Computed values

Cu2HgSiTe4 (Ama2)
functional: r2SCAN+D3(BJ)
remark: doubtful: it includes the strain energy of another functional's geometry
energy difference ΔE with respect to the I-42m ordered configuration: 30.80 meV atom⁻¹

lanthanum bismuth aluminum oxide LaBiAl2O6 (P42/mcm)
functional: PBE
energy difference ΔE with respect to the I-42m ordered configuration: 2.524 meV atom⁻¹
harmonic average of the effective mass of holes over crystal directions: 1.163 m0

CdIn2Se4 (cadmium indium selenide) (Aem2)
functional: r2SCAN
remark: doubtful: it includes the strain energy of another functional's geometry
energy difference ΔE with respect to the I-42m ordered configuration: 9.702 meV atom⁻¹